Task: estimate the r2SCAN result for monoclinic ordered Hf₀.₅Zr₀.₅SnS₄ in C2/m.
Answer: hole mass (harmonic mean over directions) 0.736 m_e and energy of mixing from ZrSnS4 and HfSnS4 in the Imma structure 0.166 meV/atom

Q: What does PBE+D3(BJ) give for monoclinic BiSbS₃ in C2/m?
A: The volume is 24.6 Å³ per atom.

Task: estimate the TPSS result for Se substituting for C (next to 3 Nb and 3 W) in NbWC2 in P-6m2 (1 in 16).
Answer: density of states within about 0.4 eV of the Fermi level 0.327 states/eV per atom

Q: What does HSE06@PBE give for a (112̄0) slab of trigonal Mg₂ZnS₃ in P3̄m1 (film thickness 3.6 Å)?
A: The theoretical band gap is 3.00 eV.

Task: estimate the r2SCAN result for orthorhombic HfSnO₄ in P2₁2₁2.
Answer: volume 12.0 Å³ per atom

Task: estimate the PET-OMat-S (machine-learned potential) result for the neutral Fe self-interstitial in CdI2-type FeI₂ (supercell of 24 atoms, under iodine-rich conditions) (remark: doubtful: it includes the strain energy of another functional's geometry).
Answer: formation energy 1.47 eV

Task: estimate the PW91 result for a (001) slab of orthorhombic NiAl in Pmmn (film thickness 20.4 Å).
Answer: theoretical band gap 0.00 eV
When bulk NiAl (CsCl structure, Pm-3m) is measured, the band gap is 0 eV (metallic, no gap).

Q: What does PBE+D3(BJ) give for monoclinic Hf₃S₄Se₂ in C2/m?
A: The lowest optical phonon at the zone centre (negative if imaginary) is 51.09 cm⁻¹.

Q: What does MACE-MPA-0+D3(BJ) (machine-learned potential) give for rhombohedral YGaAl₂O₆ in R3?
A: The volume is 10.1 Å³ per atom.

Q: What does rev-vdW-DF2 give for a freestanding sheet of rhombohedral SnBiSbTe₄ in R3m (2 ML) (remark: doubtful)?
A: The ionization energy is 5.04 eV.

Task: estimate the SevenNet-l3i5 (machine-learned potential) result for rhombohedral ordered Ga₀.₅In₁.₅O₃ in R3.
Answer: volume 12.4 Å³ per atom

Q: What does PBE give for the (0001) surface of α-quartz GeO2 in P3221 (7.7 Å film)?
A: The ionization energy is 8.21 eV.